Calculated properties

a-InGaZnO4 (cooling rate 3 K/ps), O atom (bonded to 1 In, 1 Ga and 1 Zn; 3.17 Å from the defect) at interstitial H (charge +1; as a hydroxyl; nearest metals Zn at 2.4 Å, Zn at 2.5 Å, In at 2.6 Å, In at 2.8 Å and Ga at 3.3 Å) by HSE06 on r²SCAN geometries (remark: such values missed their lab check; a learned potential made the glass) => quadrupole coupling C_Q of ¹⁷O -4.06 MHz
amorphous Ga2O3, O atom (bonded to 3 Ga; 3.39 Å from the defect) at interstitial H (charge -1; as a hydroxyl; nearest metals Ga at 2.4 Å, Ga at 2.5 Å, Ga at 2.5 Å, Ga at 2.6 Å and Ga at 2.7 Å) by r²SCAN (remark: such values missed their lab check; a learned potential made the glass; metals trap two of the electrons, and in HSE06 such forms are almost never as stable as charge +1; includes a lasting rearrangement of the glass) => quadrupole coupling C_Q of ¹⁷O 4.73 MHz, field-gradient asymmetry η 0.39
amorphous multicomponent oxide with In, Ga and Zn cations in a mole ratio of 1:3:6, O atom (bonded to 1 In and 2 Ga; 2.17 Å from the defect) at interstitial H (charge +1; as a hydroxyl; nearest metals Ga at 2.4 Å, Zn at 2.4 Å, Ga at 2.6 Å, In at 2.9 Å and Ga at 3.1 Å) by r²SCAN (remark: such values missed their lab check; a learned potential made the glass) => quadrupole coupling C_Q of ¹⁷O 4.17 MHz, field-gradient asymmetry η 0.43
amorphous gallium-zinc oxide (5:1 Ga:Zn), O atom (bonded to 3 Ga; 2.95 Å from the defect) at an O vacancy (charge +2; the missing O was bonded to 1 Ga and 2 Zn; nearest metals Ga at 2.3 Å, Zn at 2.9 Å, Ga at 2.9 Å, Zn at 2.9 Å and Ga at 3.3 Å) by HSE06 on r²SCAN geometries (remark: such values missed their lab check; a learned potential made the glass) => quadrupole coupling C_Q of ¹⁷O 5.65 MHz
amorphous multicomponent oxide with In, Ga and Zn cations in a mole ratio of 3:1:1, O atom (bonded to 1 In, 1 Ga and 1 Zn; 3.44 Å from the defect) at interstitial H (charge +1; as a hydroxyl; nearest metals In at 2.6 Å, In at 2.6 Å, In at 3.0 Å, Ga at 3.2 Å and In at 3.8 Å) by HSE06 on r²SCAN geometries (remark: such values missed their lab check; a learned potential made the glass) => quadrupole coupling C_Q of ¹⁷O -3.86 MHz